## Co6BSn2 (Fm-3m)
PBEsol+DMFT results
maximum long-time d-shell magnetic moment in the paramagnetic phase: 0.334 μ_B
largest instantaneous d-shell magnetic moment: 1.442 μ_B
effective mass enhancement: 1.676